Calculated properties

Calculations on monoclinic Cu2HgSSe3Ti (#8) (strained +3% in shear between [001] and [010]) with PBEsol yield an energy relative to the unstrained cell of 0.768 meV/atom and a shear stress of 0.379 GPa. With r2SCAN+D3(BJ), we obtain for Ga3AlNAs3 (Pm) (+1% biaxial strain in the (001) plane) an energy relative to the unstrained cell of 2.279 meV/atom and a mean in-plane stress, positive in tension of 1.906 GPa. With r2SCAN+D3(BJ), we obtain for monoclinic Bi4CaO8Sr (#8) ((100)-plane biaxial strain: +1.2%) an energy relative to the unstrained cell of 1.473 meV/atom and a mean in-plane stress, positive in tension of 1.116 GPa. With PET-MAD-S 1.6 (machine-learned potential), we obtain for tetragonal GeO4Sr2 (#139) ((001)-plane biaxial strain: +1%) an energy relative to the unstrained cell of 1.703 meV/atom and a mean in-plane stress, positive in tension of 2.057 GPa.